formula & space group & system & functional & remark & result \\
\hline
GaPt7Ca2P3 & #119 & - & HSE06 & - & density of states within about 0.4 eV of the Fermi level 0.256 states/eV per atom \\
In4Ga3Te6Se & P-1 & - & r2SCAN+SOC & - & density of states within about 0.4 eV of the Fermi level 0.423 states/eV per atom \\
TiZr3As4 & #156 & - & HSE06 & - & density of states within about 0.4 eV of the Fermi level 0.310 states/eV per atom \\
AlV3C2 & #194 & neutral vanadium-on-Al antisite defect, cell size N_atoms = 48 & r2SCAN & - & density of states within about 0.4 eV of the Fermi level 0.513 states/eV per atom \\
Au8CuSn2 & Immm & neutral C interstitial, 33-atom cell & r2SCAN+D3(BJ)-ATM & - & density of states within about 0.4 eV of the Fermi level 0.289 states/eV per atom \\
In2PSb & #2 & neutral vacancy on the P sublattice (V_P) (5-fold site), supercell size: 36 atoms, reference: pure elements & PBEsol & - & defect formation energy 0.82 eV \\
Cu2NiSiO5 & C2/m & - & PBEsol & doubtful & energy of formation -1.28 eV per atom \\
(10-10) ZnRh2Y3Mg3 surface & #189 & 6.4-Å-thick slab & r2SCAN & - & mean distance to the nearest neighbour 2.721 Å; distance between the film's outermost nuclei 5.176 Å; shortest distance between two atoms 2.667 Å \\